{"compound": "a-MoO₃ surface (4.1 OH nm⁻²) representing the native oxide of molybdenum", "system": "reaction O-H* + butanal → O-(butanal·H)*, supercell area 1.46 nm², p_gas = 10 Pa", "method": "transition-state theory on rev-vdW-DF2//r2SCAN+rVV10", "remark": "this method missed its lab check on sticking probabilities; an upper limit; from a constrained structure, not a true saddle; one patch of a glass that a learned potential made; the product can fall back, so it assumes a further step that takes 1 s; with estimated vibrations", "log10(net TOF / s⁻¹) at 150 °C, without competing reactions": -3.7, "log10(net TOF / s⁻¹) at 250 °C, without competing reactions": -5.8, "log10(net TOF / s⁻¹) at 350 °C, without competing reactions": -7.2, "log10(net TOF / s⁻¹) at 450 °C, without competing reactions": -8.2}
{"compound": "electron-attachment-induced fragmentation of vapor-phase SiF₃(NCO) into SiF₂(NCO)⁻ and neutral F", "method": "CCSD(T)//ωB97X-D3(BJ)", "remark": "not checked against measurements", "thermodynamic threshold energy at 0 K [eV]": 4.46}